Simulation summary

CH₃OH* → CH₃* + OH* on Ru(0001) precovered with 11.8 F atoms/nm², surface cell area 1.02 nm² | harmonic transition-state theory on optB88-vdW//rev-vdW-DF2 (remark: the same calculation in rev-vdW-DF2 missed its lab check on clean surfaces' barriers) | log10 k_fwd (s⁻¹) at 200 °C: -12.7 | log10 k_fwd (s⁻¹) at 300 °C: -8.2 | log10 k_fwd (s⁻¹) at 400 °C: -5.1 | log10 of the reverse rate constant in s⁻¹ at 300 °C, per site at unit coverages: 2.4 | log10(reaction probability per collision from the gas) at 300 °C, site blocking by the layer ignored: -12.9
the gas-phase oxidative addition Mo(EtCp)2 + HCl → MoH(EtCp)2Cl | r2SCAN-D4//ωB97X-D3(BJ) (remark: the same calculation in ωB97M-V missed its lab check on activation energies) | enthalpy barrier at 298 K with respect to the free reactants on the triplet potential energy surface: -24.7 kJ/mol
bare β-Si₃N₄ (0001) surface, N atom (in C10H29N5Ta; bonded to 2 C and Ta, and to Si of the surface; N-C 1.48 to 1.49 Å, N-Ta 2.58 Å, N-surface Si 1.80 Å) of reacted Ta(NMe2)5 (split into C8H23N4Ta (on N and Si), H (on N) and C2H6N (on Si)), adsorbed at a surface density of 0.67 × 10¹⁴ per cm² | r2SCAN on r2SCAN+rVV10 geometries (remark: the surface is metastable, as it has a lower form; other products may be lower) | Bader charge on N in the ground state: -1.48 e | Bader charge on core-ionised N, counting the hole's positive charge: -1.31 e | increase in the adsorbate's Bader electron population with the core hole (an overestimate of the charge transfer): 0.20
zircon-type HfO₄Si, B-F pair (B_{Si}–F_{O}), charge +1, spin 1/2, about Cs symmetry, nucleus: Hf with 8 O at 2.10 to 2.31 Å, 4.01 Å from the atom with the most spin | HSE06 | site spin magnetisation (Voronoi-cell integration): 0.001 electrons | atomic d spin population ρd (PAW sphere): 0.001 electrons